First-principles data

Q: What does PBEsol give for the neutral V$_\text{In}$ defect in ordered In$_{0.5}$Ga$_{0.5}$P [P3m1, No. 156] (36-atom simulation cell, with respect to the elemental phases) (remark: doubtful)?
A: The formation energy E$_{f}$ is 3.48 eV.

Q: What does vdW-DF-C09 give for the neutral Si$_\text{W}$ defect (site 1 of 2) in WSiC$_{2}$ [P3m1, No. 156] (32-atom simulation cell, with respect to the elemental phases) (remark: doubtful: it includes the strain energy of another functional's geometry)?
A: The formation energy E$_{f}$ is -0.30 eV.

Task: estimate the PET-MAD-S 1.6 (machine-learned potential) result for the neutral V$_\text{N}$ defect (site 1 of 3) in ordered Zr$_{0.25}$Ti$_{1.75}$N [Amm2, No. 38] (24-atom simulation cell, with respect to the elemental phases).
Answer: formation energy E$_{f}$ 4.82 eV

Q: What does PBE give for a neutral Ti vacancy (next to 1 Hf, 3 Ti and 12 W) in HfZrTi2W8 [P3m1] (36-atom cell, from the pure elements)?
A: The formation energy E$_{f}$ is 5.57 eV.

Task: estimate the SevenNet-0 (machine-learned potential) result for the neutral V$_\text{Nb}$ defect (site 1 of 3) in HfTa$_{2}$Nb$_{3}$N$_{6}$ [Pm, No. 6] (24-atom simulation cell, with respect to the elemental phases).
Answer: formation energy E$_{f}$ 0.59 eV

Task: estimate the r2SCAN result for the neutral V$_\text{Si}$ defect (site 2 of 6) in Si$_{6}$Ge$_{5}$Sn [P3m1, No. 156] (36-atom simulation cell, with respect to the elemental phases) (remark: doubtful).
Answer: formation energy E$_{f}$ 0.47 eV

Task: estimate the rSCAN result for the neutral Bi$_\text{V}$ defect in Mg$_{2}$BiVO$_{6}$ [Pnma, No. 62] (40-atom simulation cell, with respect to the elemental phases) (remark: doubtful: it includes the strain energy of another functional's geometry).
Answer: formation energy E$_{f}$ 7.89 eV

Q: What does LDA give for the neutral V$_\text{Ag}$ defect in Au$_{3}$AgIn [P3m1, No. 156] (30-atom simulation cell, with respect to the elemental phases)?
A: The formation energy E$_{f}$ is 0.71 eV.

Task: estimate the PBE+D3(BJ) result for a neutral Cu interstitial in NbWS3Te [P3m1] (24-atom cell, from the pure elements).
Answer: formation energy E$_{f}$ 0.90 eV

Q: What does PBEsol give for the neutral V$_\text{Cs}$ defect in CsTlClI [P4mm, No. 99] (32-atom simulation cell, with respect to the elemental phases)?
A: The formation energy E$_{f}$ is 3.55 eV.

Q: What does SevenNet-0 (machine-learned potential) give for a neutral Cu vacancy in PtCuAl3 [P-3m1] (30-atom cell, from the pure elements)?
A: The formation energy E$_{f}$ is 0.58 eV.

Task: estimate the PBEsol result for the neutral V$_\text{Cu}$ defect in W$_{2}$NiCuAl$_{4}$ [P4/mmm, No. 123] (32-atom simulation cell, with respect to the elemental phases).
Answer: formation energy E$_{f}$ 1.57 eV

Task: estimate the rev-vdW-DF2 result for the neutral V$_\text{S}$ defect (site 1 of 3) in ordered BiSbS$_{1.5}$Te$_{1.5}$ [Cm, No. 8] (30-atom simulation cell, with respect to the elemental phases).
Answer: formation energy E$_{f}$ 1.97 eV

Task: estimate the PET-OMat-S (machine-learned potential) result for the neutral Cu$_\text{i}$ defect in Ge$_{11}$Si [P3m1, No. 156] (36-atom simulation cell, Ge-rich chemical potentials).
Answer: formation energy E$_{f}$ 1.31 eV

Task: estimate the r2SCAN result for the neutral Si$_\text{N}$ defect (site 8 of 8) in ordered Ge$_{0.5}$Si$_{2.5}$N$_{4}$ [Pm, No. 6] (28-atom simulation cell, with respect to the elemental phases).
Answer: formation energy E$_{f}$ 9.12 eV

Q: What does r2SCAN give for the neutral O$_\text{i}$ defect in paramelaconite (Cu$_{4}$O$_{3}$) (28-atom simulation cell, Cu-rich chemical potentials) (remark: doubtful: it includes the strain energy of another functional's geometry)?
A: The formation energy E$_{f}$ is 1.18 eV.

Task: estimate the PBEsol result for the neutral N$_\text{i}$ defect in w-aluminium nitride (36-atom simulation cell, N-rich chemical potentials).
Answer: formation energy E$_{f}$ 4.66 eV

Task: estimate the PBE result for the neutral V$_\text{Sn}$ defect in delta-AuSn (32-atom simulation cell, Au-rich chemical potentials).
Answer: formation energy E$_{f}$ 0.81 eV

Q: What does r2SCAN give for a neutral C vacancy in NbWCN [Pmm2] (32-atom cell, from the pure elements)?
A: The formation energy E$_{f}$ is 3.07 eV.

Task: estimate the PBE result for a V_{Se}^{×} center in Cd3SSeTe [P3m1, No. 156] (relative to the pure elements, supercell of 24 atoms) (remark: doubtful: it includes the strain energy of another functional's geometry).
Answer: formation energy E$_{f}$ 2.24 eV

Task: estimate the r2SCAN+rVV10 result for the neutral V$_\text{H}$ defect (next to 2 Ga) in ordered Al$_{0.5}$Ga$_{0.5}$H$_{3}$ [Imma, No. 74] (32-atom simulation cell, with respect to the elemental phases) (remark: doubtful: it includes the strain energy of another functional's geometry).
Answer: formation energy E$_{f}$ 0.90 eV

Q: What does PBEsol give for a neutral Ti vacancy in cubic SrTiO3 [Pm-3m] (40-atom cell, from the pure elements)?
A: The formation energy E$_{f}$ is 15.14 eV.

Task: estimate the PET-OMAD-S (machine-learned potential) result for a neutral Li interstitial in YSc5N6 [P-3m1] (36-atom cell, from the pure elements).
Answer: formation energy E$_{f}$ 2.16 eV

Q: What does r2SCAN+SOC give for the neutral Ge$_\text{Sn}$ defect in ordered Sn$_{0.5}$Ge$_{1.5}$Pb [I-4m2, No. 119] (30-atom simulation cell, with respect to the elemental phases) (remark: doubtful: it includes the strain energy of another functional's geometry)?
A: The formation energy E$_{f}$ is 0.18 eV.

Q: What does LDA give for a neutral Zn vacancy in CuZnS2 [P-4m2] (32-atom cell, from the pure elements) (remark: doubtful: it includes the strain energy of another functional's geometry)?
A: The formation energy E$_{f}$ is 3.46 eV.

Task: estimate the PET-OMAD-S (machine-learned potential) result for the neutral V$_\text{W}$ defect in TaWMoN$_{3}$ [P3m1, No. 156] (24-atom simulation cell, with respect to the elemental phases).
Answer: formation energy E$_{f}$ -0.86 eV

Q: What does r2SCAN give for the neutral Y$_\text{Sc}$ defect in ScGaYAlN$_{4}$ [Pm, No. 6] (32-atom simulation cell, with respect to the elemental phases)?
A: The formation energy E$_{f}$ is 0.49 eV.

Task: estimate the PBE result for the neutral Mg$_\text{i}$ defect in ordered Mg$_{0.5}$Zn$_{0.5}$S$_{0.75}$Se$_{0.25}$ [P3m1, No. 156] (32-atom simulation cell, with respect to the elemental phases) (remark: doubtful: it includes the strain energy of another functional's geometry).
Answer: formation energy E$_{f}$ 1.66 eV

Task: estimate the PBEsol result for the neutral V$_\text{C}$ defect (next to 4 Ta and 2 Zr) in ZrTa$_{3}$C$_{4}$ [Pm-3m, No. 221] (32-atom simulation cell, with respect to the elemental phases).
Answer: formation energy E$_{f}$ 0.60 eV

Task: estimate the PBE result for the neutral V$_\text{Si}$ defect (site 5 of 8) in GeSi$_{2}$ [P3m1, No. 156] (48-atom simulation cell, Ge-rich chemical potentials).
Answer: formation energy E$_{f}$ 2.98 eV

Task: estimate the MACE-MPA-0 (machine-learned potential) result for a neutral In-on-P antisite (next to 1 Al and 3 In) in In3Al2P2As3 [Cm] (30-atom cell, from the pure elements).
Answer: formation energy E$_{f}$ 2.23 eV

Q: What does SevenNet-0 (machine-learned potential) give for the neutral V$_\text{S}$ defect in hexagonal cadmium monosulfide (biaxially strained by -1.6% in the (0001) plane, supercell of 36 atoms, cadmium-rich)?
A: The formation energy E$_{f}$ is 1.21 eV.